Crystal & System & Theory & Remark & Result \\
\hline
Ge transport along the coincidence interface of Ru(0001) with TiN(111), Ti-terminated & matched at 16:13 surface cells, rotated by 13.9°, TiN strained by 0.3% and 0.3% & DFT-PBEsol & the same calculation in r2SCAN missed its lab check; an idealized interface & substitutional Ge energy relative to the most stable Ge site there 0.00 eV; ΔE(Ge_Ru–V_Ru) vs. the lowest-energy Ge configuration there 1.47 eV \\
Ge diffusion along the Σ11 (113)[1-10] symmetric tilt grain boundary in fcc Cu & - & DFT (r2SCAN) & this method missed its lab check & substitutional Ge energy relative to the most stable Ge site there 0.00 eV; ΔE(Ge_Cu–V_Cu) vs. the lowest-energy Ge configuration there 0.80 eV \\